Compound, Functional, Crystal density [g/cm^3], Energy above the convex hull of competing phases [meV/atom], Cohesive energy [eV/atom]
half-Heusler ZrPtPb, r2SCAN, 12.14, -80, 5.61